| compound | symmetry | theory | average volume per atom [Å³ per atom] |
|---|---|---|---|
| ordered In0.5Ga0.5SeTe | #1 | PET-MAD-S 1.6+D3(BJ) (machine-learned potential) | 29 |
| La4ZrSc3Bi2Sb2 | #5 | HSE06 | 29 |
| YSc2CuAl3Ge2 | #38 | r2SCAN | 18 |
| ordered ZnCuSn1.5Si0.5P4 | #5 | PET-MAD-S 1.6 (machine-learned potential) | 21 |
| La3Pt2Ge2 | #71 | PET-MAD-S 1.6 (machine-learned potential) | 25 |
| Cs2HOCl | #11 | PBEsol | 27 |
| Ni5AlSeS | #63 | r2SCAN+rVV10 | 14 |
| TeOS | P21/m | MACE-MPA-0+D3(BJ) (machine-learned potential) | 20 |
| NbS2 | P42/mnm | r2SCAN | 20 |
| CoNiCu3Al5 | #99 | r2SCAN | 12 |
| PdAgZn2 | #123 | PET-MAD-S 1.6 (machine-learned potential) | 15 |
| ordered Nb3Mo0.5W0.5 | #65 | r2SCAN | 17 |